Calculated properties

Calculations on the reaction CCHCHCHC* → CCHCHCC* + H* on IrAl(110) with non-spin-polarized r2SCAN+rVV10//rev-vdW-DF2 (remark: the same calculation in rev-vdW-DF2 missed its lab check; these minima needn't be the lowest) yield an E_a (forward, from the last local minimum before the TS) of 0.856 eV and a reverse activation energy relative to the adjacent product-side local minimum of 0.677 eV.
With DLPNO-CCSD(T)/CBS//B3LYP-D4 plus ωB97M-V/SMD solvation with no outer waters, we obtain for the reaction [Pt(H2O)4]²⁺ + NH3 ⇌ [Pt(NH3)(H2O)3]²⁺ + H2O in aqueous solution (remark: the same calculation in ωB97M-V/SMD missed its lab check; the method's mean absolute error on like measurements is 9.5 log units) a log10 K_assoc at T = 25 °C of 17.5.